| Compound | Space group | Case | Functional | Remark | Result |
|---|---|---|---|---|---|
| PdNiCu2Sn4 | P-3m1 | - | vdW-DF-C09 | - | near-Fermi-level density of states (DOS, window half-width ≈ 0.2 eV) 0.389 states/eV per atom |
| Pd-Ni compound PdNi | R-3m | - | LAK | - | near-Fermi-level density of states (DOS, window half-width ≈ 0.2 eV) 0.364 states/eV per atom; mean carrier speed at the Fermi energy 6.649 10⁵ m/s; spin polarisation near the Fermi level -30.28 %; maximum local spin moment 1.079 μ_B |
| YCuCoP2 | I-4m2 | - | rSCAN | - | near-Fermi-level density of states (DOS, window half-width ≈ 0.2 eV) 0.325 states/eV per atom |
| ruthenium oxide RuO2 | P42/mnm | biaxially strained by -1.2% in the (001) plane | r²SCAN | - | near-Fermi-level density of states (DOS, window half-width ≈ 0.2 eV) 0.464 states/eV per atom |
| Cr-Ga compound CrGa4 | Immm | - | PBEsol | not the ground state | near-Fermi-level density of states (DOS, window half-width ≈ 0.2 eV) 0.317 states/eV per atom; spin polarisation near the Fermi level -36.51 %; maximum local spin moment 1.884 μ_B |
| cobalt nickel boride CoNi3B2 | Fmm2 | - | LDA | - | near-Fermi-level density of states (DOS, window half-width ≈ 0.2 eV) 0.763 states/eV per atom; spin polarisation near the Fermi level -14.07 %; maximum local spin moment 0.490 μ_B |
| Ga4Sn3Ge | I-42m | on the lattice of Ga4Sn3Pb | PBEsol | doubtful | near-Fermi-level density of states (DOS, window half-width ≈ 0.2 eV) 0.476 states/eV per atom |
| Ag-In-Bi compound Ag3In3Bi2 | Pm | biaxially strained by -2% in the (001) plane | r²SCAN | - | near-Fermi-level density of states (DOS, window half-width ≈ 0.2 eV) 0.372 states/eV per atom; strain energy 1.546 meV per atom; average in-plane normal stress (+ tensile, − compressive) -0.580 GPa |
| tin cadmium sulfide SnCdS2 | P4mm | under an applied pressure of 1 GPa | rev-vdW-DF2 | doubtful | near-Fermi-level density of states (DOS, window half-width ≈ 0.2 eV) 0.186 states/eV per atom |
| Si2CGe | P-4m2 | - | PBEsol | - | near-Fermi-level density of states (DOS, window half-width ≈ 0.2 eV) 0.222 states/eV per atom; mean carrier speed at the Fermi energy 5.206 10⁵ m/s; elastic stiffness c11 131.5 GPa; elastic stiffness c12 134.6 GPa; elastic stiffness c13 93.61 GPa; elastic stiffness c33 223.7 GPa |
| scandium titanium indium carbide ScTiInC | P-6m2 | - | PBE | - | near-Fermi-level density of states (DOS, window half-width ≈ 0.2 eV) 0.608 states/eV per atom |
| Ru3SiGe4 | P3m1 | - | PBEsol | - | near-Fermi-level density of states (DOS, window half-width ≈ 0.2 eV) 0.706 states/eV per atom |
| AlSn | P-6m2 | -3% uniaxial strain along [0001] | LDA | - | near-Fermi-level density of states (DOS, window half-width ≈ 0.2 eV) 0.360 states/eV per atom; tension-positive uniaxial stress -3.365 GPa |
| ZrVP2Cl2 | - | two-dimensional crystal | revPBE | - | near-Fermi-level density of states (DOS, window half-width ≈ 0.2 eV) 0.567 states/eV per atom; spin polarisation near the Fermi level 84.48 %; maximum local spin moment 0.861 μ_B |
| Li-Mg-Tl compound LiMg2Tl | Fm-3m | - | LDA | - | near-Fermi-level density of states (DOS, window half-width ≈ 0.2 eV) 0.288 states/eV per atom; mean carrier speed at the Fermi energy 7.167 10⁵ m/s |
| chromium cobalt silicide CrCo2Si | Fm-3m | - | PBEsol | - | near-Fermi-level density of states (DOS, window half-width ≈ 0.2 eV) 0.569 states/eV per atom; mean carrier speed at the Fermi energy 1.848 10⁵ m/s; spin polarisation near the Fermi level 98.19 %; maximum local spin moment 1.916 μ_B |
| Zr3CN2 | P-3m1 | -1.5% biaxial strain in the (11-20) plane | PBEsol | - | near-Fermi-level density of states (DOS, window half-width ≈ 0.2 eV) 0.292 states/eV per atom; strain energy 9.238 meV per atom; average in-plane normal stress (+ tensile, − compressive) -8.341 GPa |
| Pt3NiGe2Si2 | Pm | - | PBE | - | near-Fermi-level density of states (DOS, window half-width ≈ 0.2 eV) 0.290 states/eV per atom |
| Nb-Ta compound NbTa | P4/mmm | - | SCAN | - | near-Fermi-level density of states (DOS, window half-width ≈ 0.2 eV) 1.097 states/eV per atom |
| Ru-Pt compound RuPt | P-6m2 | under an applied pressure of 6 GPa | PBEsol | - | near-Fermi-level density of states (DOS, window half-width ≈ 0.2 eV) 1.319 states/eV per atom; mean carrier speed at the Fermi energy 3.747 10⁵ m/s |
| Fe-Pt-Pd-Ni compound Fe2Pt2PdNi3 | Pmm2 | - | vdW-DF-cx | - | near-Fermi-level density of states (DOS, window half-width ≈ 0.2 eV) 0.844 states/eV per atom; spin polarisation near the Fermi level -56.73 %; maximum local spin moment 3.022 μ_B |
| Al2NBr | P-6m2 | - | LDA | - | near-Fermi-level density of states (DOS, window half-width ≈ 0.2 eV) 0.090 states/eV per atom |
| Pb3Ge2Si | P3m1 | under an applied pressure of 1.5 GPa | LDA | - | near-Fermi-level density of states (DOS, window half-width ≈ 0.2 eV) 0.076 states/eV per atom |
| molybdenum phosphide MoP | P-6m2 | under uniaxial strain of +3.6% in the [11-20] direction | LDA | - | near-Fermi-level density of states (DOS, window half-width ≈ 0.2 eV) 0.446 states/eV per atom; mean carrier speed at the Fermi energy 5.615 10⁵ m/s |
| Ni2GeSi | P21/m | - | PBEsol | - | near-Fermi-level density of states (DOS, window half-width ≈ 0.2 eV) 0.288 states/eV per atom |
| BaSrNbZrO6 | Pmmm | - | PBE | - | near-Fermi-level density of states (DOS, window half-width ≈ 0.2 eV) 0.238 states/eV per atom |
| tungsten molybdenum nitride WMoN2 | P-3m1 | (0001) plane strained biaxially by +2%, remaining dimensions unchanged | PBE | - | near-Fermi-level density of states (DOS, window half-width ≈ 0.2 eV) 0.473 states/eV per atom; mean carrier speed at the Fermi energy 6.834 10⁵ m/s; average in-plane normal stress (+ tensile, − compressive) 14.44 GPa |
| PtPdSi2 | Pmn21 | -2% biaxial strain in the (001) plane | BLYP | - | near-Fermi-level density of states (DOS, window half-width ≈ 0.2 eV) 0.296 states/eV per atom |
| Ni-Au compound Ni3Au | Cmmm | lattice fixed to that of Ni3Cu | PBE | - | near-Fermi-level density of states (DOS, window half-width ≈ 0.2 eV) 1.132 states/eV per atom; mean carrier speed at the Fermi energy 3.113 10⁵ m/s; spin polarisation near the Fermi level -64.38 %; maximum local spin moment 0.562 μ_B |
| NbSSe | P63mc | - | PBE+D3(BJ) | - | near-Fermi-level density of states (DOS, window half-width ≈ 0.2 eV) 0.905 states/eV per atom; polycrystalline shear modulus in the Voigt-Reuss-Hill approximation 22.81 GPa; aggregate Young's modulus Y (VRH) 59.86 GPa; elastic stiffness c11 163.6 GPa; elastic stiffness c12 55.30 GPa; elastic stiffness c13 10.21 GPa |
| ZnGeSi2N4 | I-4 | - | vdW-DF-cx | - | near-Fermi-level density of states (DOS, window half-width ≈ 0.2 eV) 0.078 states/eV per atom |
| alpha-Ti | - | biaxially strained by -2.4% in the (10-10) plane | rev-vdW-DF2 | - | near-Fermi-level density of states (DOS, window half-width ≈ 0.2 eV) 1.113 states/eV per atom; mean carrier speed at the Fermi energy 2.560 10⁵ m/s |